DFT results

crystal; symmetry; system; method; remark; result
GaSi₂Ti₅; No. 140; -; HSE06; -; density of states within about 0.4 eV of the Fermi level 0.794 states/eV per atom
CdGa₂HfO₆(112̄0) slab; No. 164; t_film = 5.1 Å; HISS; doubtful: it includes the strain energy of another functional's geometry; surface energy 0.98 J/m²